Computed values

PBEsol gives Pb on the Mo site (next to 3 Mo, 1 Ti and 12 V) in TiV₈Mo₃ (P3m1, #156) (1 in 9) a substitutional energy of 1.22 eV.

PBEsol predicts that Si on the Al site in Rh₂NiAl (P4/mmm, #123) (1 in 8) has a substitutional energy of -0.09 eV.

HSE06 predicts that O on the N site (site 1 of 3) in SrMg₂CrN₄ (Pmn2₁, #31) (1 in 16) has a unit-cell parameter a of 7.212 Å, a b of 5.578 Å, a length of lattice vector c of 5.392 Å, a mean dopant–nearest-neighbour distance of 1.901 Å and a change in average atomic volume of 0.092 %.

HISS gives Ga₇P₃As₃Sb (Cm, #8) a calculated largest energy gap near the Fermi level of 0.882 eV and a calculated HOMO-LUMO gap of 0.882 eV.

r2SCAN0 predicts that HfSeH₂ (R3m, #160) has a calculated electronic band gap of 1.84 eV.

r2SCAN+rVV10 predicts that Sn substituting for In (site 1 of 2) in Sc4NiIn3 (P4/mmm) (1 in 12) has a density of states N(E) averaged over approximately E_F ± 0.4 eV of 0.518 states/eV per atom, a spin polarization near the Fermi level of 20.27 % and a maximum spin magnetic moment on a single atom of 0.494 μ_B.

HSE06 gives a (001)-oriented film of Ti₅O₂ (about 8 Å thick, with Zr for the outermost Ti) a density of states N(E) averaged over approximately E_F ± 0.2 eV of 0.443 states/eV per atom.

PBEsol predicts that La₃PuBr₁₂ (P6̄, #174) (remark: doubtful) has a calculated electronic band gap of 0.00 eV.